Simulation summary

## Ru(0001), with a full layer of H in fcc hollows, MoO2Cl2 adsorbed, 1.01 nm² cell, gas at 10 Pa
transition-state theory on r2SCAN+rVV10 results
remark: not checked against measurements; another reaction may be faster
common logarithm of the fraction of sites occupied by the intact molecule at equilibrium at 250 °C, disregarding reactions: -8.4

## AlN (aluminum nitride), Mn substitutional on Al, defect charge -1, spin magnetic moment 5 μ$_B$
PBEsol (partly with r2SCAN force constants) + T-matrix results
remark: not checked against measurements; the defect's scattering is probably a little low; a weak resonance can come from the cell's size; leaves out scattering by the defect's spin or reorientation
resonance frequency for phonon scattering: 4.7 THz

## Cl-terminated Ge(001)-(2×1), reaction SiH4(g) + Cl* → SiH3* + HCl(g) (exchange with a surface group; the two bonds swap partners) at a surface Ge atom, 2.56 nm² surface cell
r2SCAN+rVV10 results
remark: not checked against measurements
E$_a$ (relative to the adsorbed state): 1.46 eV
TS energy vs. separated reactants: 1.35 eV
ΔE‡_rev (adsorbed products): 1.33 eV
overall barrier height, largest energy difference between any state and a later, higher one, counting desorption: 1.46 eV

## reaction Ti(N(CH3)2)2* → Ti(CH3NCH2)(N(CH3)2)* + H* on Si-terminated C54-TiSi2(111)
optB88-vdW//rev-vdW-DF2 results
remark: the same calculation in rev-vdW-DF2 missed its lab check; the barrier may be too low, as DFT didn't follow the whole path
transition-state energy relative to the adsorbed reactant: 0.96 eV